Calculated properties

Calculations on MnBaO$_{2}$ in I$\bar{4}$2d with r²SCAN+rVV10 yield a net magnetic moment μ of 0.00 μB/atom.
Calculations on Pd$_{3}$Fe$_{11}$Li$_{2}$N$_{4}$ in Pmmm with r2SCAN meta-GGA (remark: the magnetic order is undecided) yield a net magnetic moment μ of 1.59 μB/atom.
With r2SCAN meta-GGA, we obtain for CaTa2O6 in Aea2 a net magnetic moment μ of 0.00 μB/atom.
Calculations on HfTiO4 in P2/c with HSE06 hybrid DFT yield a net magnetic moment μ of 0.00 μB/atom.